| formula | symmetry | case | functional | remark | result |
|---|---|---|---|---|---|
| GaAs (F-43m) with Se replacing 3.12% of the As atoms (6.9×10²⁰ cm⁻³) | - | neutral dopants in a periodic supercell, undoped r2SCAN lattice parameters, without SOC | r2SCAN | not checked against measurements | energy of the L valley above the CBM (undoped) 0.409 eV; Δ(EL − Ec) of the L conduction valley on doping 0.043 eV |
| a-InGaZnO4 (cooling rate 3 K/ps) | - | O atom (bonded to 1 Ga and 3 Zn; 3.10 Å from the defect) at an O vacancy holding one H (charge -1; as H on metal; the missing O was bonded to 2 Ga and 1 Zn; nearest metals Ga at 1.6 Å, Zn at 1.7 Å, Ga at 2.1 Å, Ga at 3.1 Å and Zn at 3.5 Å) | r2SCAN | not checked against measurements; a learned potential made the glass; it may ionize in a larger cell; metals trap two of the electrons, and in HSE06 such forms are almost never as stable as charge +1; without the cell's charged background, about 0.2 eV higher per unit of positive charge; with the core hole its sign may differ | O 1s XPS binding energy shift (initial-state approximation) referenced to the mean of all O sites in the defect-free film -0.02 eV; initial-state O 1s core-level shift (CLS) from the same atom's binding energy in the pristine structure -0.33 eV |
| freestanding (111) film of orthorhombic TiO2 (brookite, space group Pbca) with a thickness of 2 cation layers | - | indices in the a, b, c = 9.2, 5.4, 5.1 Å setting, adsorbate-free | LDA on r2SCAN+rVV10 geometries | not checked against measurements | surface energy γ (mean of both faces) 1.12 J m⁻²; vacuum-level difference ΔE_vac between the two sides (absolute value) 0.10 eV |
| quartz (SiO2) | P3_221 | complex of silicon-site boron and silicon-site hafnium (B_Si–Hf_Si), charge -1, atom: B with 4 O at 1.46 to 1.49 Å, part of the defect | r2SCAN | - | QTAIM atomic charge of B in the ground state 2.41 e |
| C in place of one Si atom in the top plane of the Si-terminated CoSi2(111) surface | - | - | rev-vdW-DF2 | this method missed its lab check on pure metals; the thin clean slab is slightly more stable with its upper planes slid | C-on-Si formation energy E_form (chemical potentials: gas-phase CH4 − 2 H2 for C, elemental solid for Si) 3.66 eV |
| clean Ru(0001) | - | (ethylcyclopentadienyl)(pyrrolyl)ruthenium adsorbed on a full inhibitor layer of (dimethylamino)trimethylsilane (bound by SiMe3(NMe2) → SiC5H14N* + ½ H2; 1.9 per nm²), simulation cell cross-section 1.57 nm² | transition-state theory on r2SCAN+rVV10 | not checked against measurements; with estimated vibrations | activation energy for molecular desorption from the Arrhenius equation at 250 °C 0.61 eV; log10 of the prefactor of molecular desorption in s⁻¹ at 250 °C 18.0; log10 k_des (k_des in s⁻¹) for desorption of the intact molecule at 150 °C 10.7; log10 k_des (k_des in s⁻¹) for desorption of the intact molecule at 250 °C 12.1; log10 k_des (k_des in s⁻¹) for desorption of the intact molecule at 350 °C 13.0 |
| polar dissociation of an isolated GaH3(AsH3) molecule to GaH2(AsH3)⁺ and H⁻ by electron impact | - | - | PBE0-D3(BJ)//ωB97X-D3(BJ) | not checked against measurements | 0 K thermochemical limit for the reaction 8.70 eV |
| Be–Be pair (neutral atoms, isolated) | - | lowest state found, referenced to the free atoms | scalar-relativistic LDA | not checked against measurements | interaction energy ΔE_int at 0.05 Å 3516.6 eV; interaction energy ΔE_int at 0.07 Å 2280.4 eV; interaction energy ΔE_int at 0.1 Å 1401.4 eV; interaction energy ΔE_int at 0.125 Å 1017.2 eV; interaction energy ΔE_int at 0.15 Å 774.2 eV; interaction energy ΔE_int at 0.2 Å 488.0 eV |
| clean Co(0001) | - | surface Co atom (bonded to H and 9 Co, and to C of the adsorbate; 0.1 Å above the adsorbate-free surface's top heavy atom) beside reacted Pt(MeCp)Me3 (split into C7H10Pt (on Co) and 2 × CH3 (on Co)), at a coverage of 1.19/nm² | PBEsol ΔSCF on r2SCAN+rVV10 geometries | its lab check passed, but had no case like this; its calibration, in a metal, may not carry over; other products may be lower; about the mean of a spin-split line | Co 2p3/2 XPS peak position on a Fermi-referenced binding-energy scale calibrated with one measured line 778.24 eV |
| baddeleyite-type HfO2 | - | hafnium-site lead (Pb_Hf), charge -2, atom: O with 2 Hf at 1.95 to 2.05 Å and 1 Pb at 2.27 Å, 2.3 Å from the defect | r2SCAN | - | QTAIM atomic charge of O in the ground state -1.26 e; shift in the QTAIM atomic charge of O from its value in the defect-free crystal 0.03 e |
| amorphous organosilicate dielectric (SiCOH) containing one -CH3 group per silicon atom (simulated as Si22C22O33H66) | - | one HF molecule | PBE0-D3(BJ) on r2SCAN+rVV10 geometries | not checked against measurements; the glass is a bond-switching model | binding energy at the deepest site in the host (free gas as zero, negative if bound, median across 5 cells) -0.48 eV |
| N1 Ti1 | Fm-3m | migration of the chlorine interstitial, resting state: Cl_N + kicked-out N | PBEsol on rescaled r2SCAN geometries | not checked against measurements; the small cell strains the interstitial, raising its energy; the small cell strains the saddle, raising its energy | migration barrier for 3D diffusion without ZPE correction 2.85 eV; activation energy for three-dimensional migration including r2SCAN zero-point energy 2.85 eV |